First-principles data

| compound | symmetry | system | functional | work function [eV] |
|---|---|---|---|---|
| In3ZnZr2 | Cmmm | (010) face | r2SCAN | 4.00 |
| BLiSi | P63mc | (10-10) face | r2SCAN | 2.34 |